CsMgSF (space group Cmcm, no. 63) by DFT-HSE06 => mean atomic volume 26.4 Å³/atom